1. CaF2 (space group Fm-3m), interstitial Br, in the lowest form on its migration path: HSE06 (remark: not checked against measurements) relaxation volume in charge state -1 with the Fermi level at the valence band maximum 40.4 Å^3, trace of the relaxation volume tensor for q = -1, EF at the CBM 28.2 Å^3
2. wurtzite ZnO with Ca on 8.33% of the cation sites, (0001) film at +2% biaxial strain, one quasi-random Zn44Ca4O48 cell, lowest unconstrained path found for polarization reversal in 48 formula units: PBEsol (remark: not checked against measurements) polarisation switching barrier 42.6 meV per formula unit
3. low-cristobalite SiO2(101) carrying 4.9 single (Q³) SiOH groups per 100 Å², reaction O-Zr(C5H5)(NMe2)(OH)* + H2O → O-Zr(C5H5)(OH)2* + HNMe2 (co-reactant's ligand exchange; following O-H* + ZrCp(NMe2)3 → O-Zr(C5H5)(NMe2)2* + HNMe2 and then O-Zr(C5H5)(NMe2)2* + H2O → O-Zr(C5H5)(NMe2)(OH)* + HNMe2; the grafted Zr is bonded to one O of the surface), 1.63 nm² cell: rev-vdW-DF2//r2SCAN+rVV10 (remark: r2SCAN+rVV10 missed its lab check on barriers) E_act (adsorbed reactants → TS) 0.38 eV, ETS relative to the separated reactants -0.32 eV, reverse activation energy relative to the adsorbed products 0.89 eV, effective activation barrier E_eff (maximum height of any state above any preceding state, desorption included) 0.72 eV
4. amorphous InGaZnO4, Zn atom (neighbours O at 1.86, 1.94 and 2.02 Å; nearest metal Zn at 2.84 Å; 2.21 Å from the defect) at an O vacancy with one H 3.5 Å away (charge 0; as H on metal; the missing O was bonded to 1 In, 1 Ga and 2 Zn; the metals nearest to the vacant site are Zn at 1.6 Å, Ga at 2.1 Å, Zn at 2.2 Å, Zn at 2.2 Å and Zn at 3.6 Å): r²SCAN (remark: a learned potential made the glass; this form is never the stable one in HSE06) s-projected atomic spin population (PAW sphere) 0.014 electrons, on-site p spin magnetisation within the PAW radius 0.028 electrons, d contribution to the atomic spin moment inside the PAW sphere 0.009 electrons
5. short-circuited TiN(111)/Pca2_1-HfO2(001)/TiN(111) heterostructure with each electrode terminated by its Ti plane, 8 cation planes thick, rock-salt TiN strained to fit the film, abrupt single-domain model, polarization counted from cubic fluorite, with 1/2 O added and 1/2 H added for each outermost cation at its top interface, polarized away from the top interface: HSE06 band edges on the r2SCAN+rVV10 line-up (remark: this method missed its lab check) electron Schottky barrier height with polarization pointing away from the interface 1.53 eV, electron barrier Φe at the interface with positive bound polarization charge 1.68 eV, depth of the valence-band maximum below the electrode Fermi level (P away from the interface) 4.62 eV, Φp (P pointing toward the interface) 4.47 eV
6. TaN (space group P-6m2, hexagonal), one S atom captured by the N monovacancy, S next to 6 Ta and 8 N: RPBE on rescaled r2SCAN geometries (remark: not checked against measurements; the small cell strains the interstitial, raising its energy) Eb of interstitial S to the vacancy (no ZPE, Eb > 0 for attraction) 8.21 eV, S–vacancy binding energy (relative to interstitial S, positive for attraction, with r2SCAN ZPE correction) 8.21 eV
7. GaAs(110) slab, initially bare, with O surface coverage of 2.2 atoms per square nanometre, reaction 1/2 O2(g) → O(surface), 1.35 nm² cell: r2SCAN+rVV10 (remark: this method missed its lab check on metals; a rebuilt layer, which a real surface needn't reach) mean ΔE_rxn from zero up to this coverage -2.56 eV, ΔEr averaged over the coverage interval starting at 0.7 nm⁻² and ending at this coverage -2.97 eV
8. 4H-polytype SiC(0001) with a single H on each top Si atom, after it has adsorbed 3.1 HCl per nm², 0.98 nm² cell: HSE06//r2SCAN+rVV10 (remark: a rebuilt layer, which a real surface needn't reach; on the hexagonally stacked one of this polytype's two terraces; r2SCAN+rVV10 missed its lab check on level shifts) E_vac(modified) − E_vac(unmodified), each relative to the potential deep in the slab 0.13 eV
9. amorphous gallium-zinc oxide (5:1 Ga:Zn), O atom (bonded to 2 Ga and 1 Zn; 3.78 Å from the defect) at an O vacancy (charge 0; the missing O was bonded to 2 Ga and 1 Zn; nearest metals Ga at 1.3 Å, Zn at 1.8 Å, Ga at 2.4 Å, Ga at 2.9 Å and Zn at 3.5 Å): LAK on r2SCAN geometries (remark: such values missed their lab check; a learned potential made the glass) ¹⁷O QCC (C_Q) 4.81 MHz
10. Ni(TMEDA)Cl2* + Zn* → Ni(TMEDA)Cl* + ZnCl* on Ni(111), tmeda: tetramethylethylenediamine: optB88-vdW//rev-vdW-DF2 (remark: the same calculation in rev-vdW-DF2 missed its lab check; only an estimate, as no saddle converged) transition-state energy relative to the separately adsorbed reactants 0.27 eV
11. HfN (space group Fm-3m), free-standing 0.45 nm thick (100) film, 2 atomic layers: RPBE on rescaled r2SCAN geometries Fermi-level DOS per atom 0.506 states/(eV atom)
12. initially bare tetragonal SrTiO3(001), SrO-ended, after replacing 14.9 O per nm² by S, 1.21 nm² cell: r2SCAN+rVV10 (remark: a rebuilt layer, which a real surface needn't reach; the slab may be too thin) mean Bader charge of lifted surface Sr bonded to 4 S from the added atoms, before modification 1.61 e, average Bader charge after modification on lifted surface Sr bonded to 4 added S 1.54 e